Computed values

S diffusion in bulk Mo / GGA-PBEsol (remark: the same calculation in r2SCAN missed its lab check) / energy of the substitutional S above the most stable state of S there 0.00 eV / energy of the S interstitial or interstitialcy above the most stable state of S there 2.84 eV
diffusion of S along the fcc Ir Σ5 (210)[001] symmetric tilt GB / RPBE (remark: the same calculation in r2SCAN missed its lab check) / energy of the substitutional S above the most stable state of S there 0.00 eV / energy of the pair of substitutional S and a vacancy on Ir sites above the most stable state of S there 0.62 eV / energy of the S interstitial or interstitialcy above the most stable state of S there 0.45 eV